an O vacancy near the interface of amorphous SiO2 on amorphous InGaZnO4, 2.2 Å into the amorphous InGaZnO4 from interface 1, total charge 0, reaction: the O vacancy + H2 → 2 H on its cations
functional: DFT-r2SCAN
remark: one path at one site in one model; may include a change elsewhere in the stack; not checked against measurements
initial-state energy, E_IS, with the lone neutral site and H2 in the gas phase as the energy zero: 0.37 eV
E_TS relative to neutral site + H2(g): 1.04 eV
E_FS − E(site⁰) − E(H2, gas): 0.31 eV